harmonic transition-state theory on r²SCAN+rVV10//rev-vdW-DF2 gives the reaction C6H6* → cyclo[CCHCHCHCHCH]* + H* on Ru(0001) (remark: the same calculation in rev-vdW-DF2 missed its lab check on barriers) a log10 of the rate constant of the forward reaction in s⁻¹ at 200 °C of 5.0, a log10 of the rate constant of the forward reaction in s⁻¹ at 300 °C of 6.4, a log10 of the rate constant of the forward reaction in s⁻¹ at 400 °C of 7.4, a log10 of the reverse rate coefficient in s⁻¹ per surface site at 300 °C, for unit coverages of the reacting species of 8.0 and a log10 of the reaction probability per gas-surface collision at 300 °C of 0.0.

PBEsol on r²SCAN geometries gives a Na-for-Ti substitution in N1 Ti1 (Fm-3m, #225) (remark: not checked against measurements) a heat of solution of sodium (references: bulk Na and bulk Ti) of 3.45 eV.